Simulation summary

a single Pt adatom on Pt(111) under 3% of biaxial tension; PBEsol; distance to the nearest Pt atom (at its lowest site): 2.50 Å; height above the clean surface's outermost atom (at its lowest site): 1.64 Å; Bader charge (at its lowest site): -0.06 e; magnitude of its Hirshfeld spin moment (at its lowest site): 0.00 μB; energy in the hcp hollow less that in the fcc hollow: 0.309 eV